[GGA-PBEsol] Pb3SnNb2O9 in P4/mmm, at 1.5 GPa: volume = 13.2 A^3/atom